At the AM05 level, ScRh3 [Pm-3m] shows a net spin moment of 0.00 μB/atom. According to vdW-DF3-opt2, HfRh3 [Pm-3m] has a net spin moment of 0.00 μB/atom. According to rev-vdW-DF2, GdPd [Cmcm] (remark: in its own antiferromagnetic order) has a net spin moment of 0.00 μB/atom. According to revTPSS, L12 YPd3 has a net spin moment of 0.00 μB/atom. At the DFT-HSE06 level, MoPt2-type VPt2 (remark: in its own antiferromagnetic order) shows a net spin moment of 0.00 μB/atom. According to revPBE+D3, AlB2-type vanadium diboride [P6/mmm] has a net spin moment of 0.00 μB/atom. Measurements on MnV2O4 (Fd-3m) find a saturation moment per atom of 0.3 μB (spinel). At the AM05 level, spinel MnV2O4 shows a net spin moment of 0.17 μB/atom. According to HSEsol, filled skutterudite CeOs4P12 (remark: in its own antiferromagnetic order) has a net spin moment of 0.00 μB/atom. In the lab, CoS2 (Pa-3) shows a saturation moment per atom of 0.27 μB (pyrite). According to OFR2, cobalt disulfide (CoS2) [Pa-3] has a net spin moment of 0.33 μB/atom. According to r2SCANh, AlB2-type uranium diboride has a net spin moment of 0.44 μB/atom. According to rev-vdW-DF2, CaCu5-type lanthanum pentanickel [P6/mmm] has a net spin moment of 0.23 μB/atom. At the DFT-HSE06 level, NaCl-type ytterbium monophosphide shows a net spin moment of 0.39 μB/atom. At the DFT-PBEsol level, Ba2GdInTe5 [Cmc2_1] (remark: in its own antiferromagnetic order) shows a net spin moment of 0.00 μB/atom. In the lab, CoCr2O4 (Fd-3m) shows a saturation moment per atom of 0.0257 μB (spinel, 4 K). At the r2SCAN+rVV10 level, spinel cobalt chromite [Fd-3m] shows a net spin moment of 0.43 μB/atom. At the vdW-DF-cx level, orthorhombic europium manganite shows a net spin moment of 0.64 μB/atom. According to r2SCAN+rVV10, hcp Sc [P63/mmc] has a net spin moment of 0.68 μB/atom.